| compound | case | functional | remark | result |
|---|---|---|---|---|
| I2 on Al-terminated γ-TiAl(110) | - | rev-vdW-DF2 | - | shortest I–Al bond length between adsorbate and surface 2.77 Å; iodine–iodine bond length in the adsorbate 3.06 Å |
| atomic I adsorbed on Al-terminated θ-CuAl2(001) precovered with 13.7 O per nm² | 1.46 nm² cell | rev-vdW-DF2 | the surface itself rearranges; the layer rearranges into a lower form than its reference; the layer has a lower arrangement that the search missed; may include a further rebuilding of the surface | shortest I–Al bond length between adsorbate and surface 2.73 Å |